Simulation summary

Task: estimate the r2SCAN result for monoclinic GaAlBN3 (P21).
Answer: lattice constant a 5.117 Å, lattice constant b 4.739 Å and lattice constant c 5.125 Å

Task: estimate the r2SCAN result for Au2Ag3 (C2/m).
Answer: formation energy -0.1 eV per atom

Task: estimate the HSE06 result for the tetragonal Y2CuGa (110) surface (P4/mmm) (12.1 Å slab).
Answer: density of states within about 0.2 eV of the Fermi level 0.566 states/eV per atom

Q: What does r²SCAN+rVV10 give for Ca at the Cu position in černýite (copper cadmium tin sulfide) (1 out of 8)?
A: The substitution energy is -2.0 eV.

Task: estimate the optB88-vdW result for TaNbMo12 (R-3).
Answer: calculated band gap 0.0 eV

Q: What does r2SCAN give for the tetragonal SrIr2As2 (100) surface (I4/mmm) (8.1 Å slab)?
A: The mean distance to the nearest neighbour is 2.588 Å, the distance between the film's outermost nuclei is 6.809 Å and the shortest distance between two atoms is 2.362 Å.

Task: estimate the r²SCAN+SOC result for orthorhombic Hf5NbRu6 (Immm).
Answer: density of states within about 0.4 eV of the Fermi level 0.485 states/eV per atom

Q: What does N12 give for tetragonal CaMnRhP2 (I-4m2)?
A: The density of states within about 0.4 eV of the Fermi level is 0.493 states/eV per atom.

Q: What does HSE06 give for Au at the Mn position (site 2 of 3) in rhombohedral Mn3WO6 (R3) (1 out of 12)?
A: The calculated gap between filled and empty levels is 1.959 eV, the net spin moment of the cell is 16 μB and the largest spin moment on one atom is 4.547 μB.

Q: What does MS-B86bl give for In at the Pd position (4-fold site) in orthorhombic Sc2IrPd3Si4 (C222) (1 out of 9) (remark: doubtful: it includes the strain energy of another functional's geometry)?
A: The substitution energy is 2.6 eV.

Q: What does LC-ωPBE give for a neutral Cs monovacancy (site 1 of 2) in rhombohedral Cs2NaVF6 (R-3m) (supercell of 40 atoms)?
A: The calculated gap between filled and empty levels is 4.757 eV, the net spin moment of the cell is 7 μB and the largest spin moment on one atom is 1.633 μB.

Q: What does r²SCAN+rVV10 give for the monoclinic TaPt3Ni (110) surface (C2/c) (8.5 Å slab)?
A: The surface energy is 2.8 J/m².